* ordered In0.8Al0.2P0.4As0.6 [Cm]: r2SCAN In–neighbour distance averaged over the 4 closest atoms 2.603 Å
* InGa5P3As3 [Pm], Ge substituting for P (next to 3 Ga and 1 In), 1 in 6: PBEsol computed largest energy gap near the Fermi level 0.413 eV, computed HOMO-LUMO energy gap ΔE_HL 0.000 eV